Calculated properties

We ran r²SCAN+D3(BJ) on silicon substituting for indium (Si_{In}) in InAlBP3 [Pmn21] (1 in every 4 substituted) (remark: doubtful) and found that its substitution energy E_sub is 0.70 eV.